Calculated properties

Calculations on NaTaSe$_{2}$ in P6$_{3}$/mmc, No. 194 with hybrid DFT (HSE06) yield a calculated band gap of 0.9 eV. With r²SCAN+rVV10, we obtain for NaMn$_{2}$AlO$_{6}$ in Cmcm, No. 63 a calculated band gap of 2.8 eV.